- Rh2NiAl (space group P4/mmm, tetragonal), neutral interstitial N, cell size N_atoms = 32: HSE N(E) within ~0.4 eV of E_F 0.605 states/eV per atom
- Sr2NiCuSb2 (space group P-6m2), neutral Sb vacancy (next to 3 Cu), 24-atom cell: r²SCAN (remark: doubtful) N(E) within ~0.4 eV of E_F 0.390 states/eV per atom
- SrMg4Zn (space group Pmma), neutral Zn-on-Mg antisite (next to 2 Zn), 24-atom cell: rev-vdW-DF2 N(E) within ~0.4 eV of E_F 0.501 states/eV per atom
- In6O (space group R-3m, rhombohedral), N substituting for O, 1 out of 4: HSE N(E) within ~0.4 eV of E_F 0.301 states/eV per atom